Calculated properties

Within PBEsol, silicon substituted for aluminum at the symmetrical Σ11 (113)[1-10] tilt boundary in Al3Sc with the L1_2 structure (one impurity atom per 1.11 nm²) (remark: not checked against measurements) is found to have a ΔE_seg for the lowest-energy segregation site, bulk Al3Sc substitutional reference (negative = attractive) of -0.28 eV.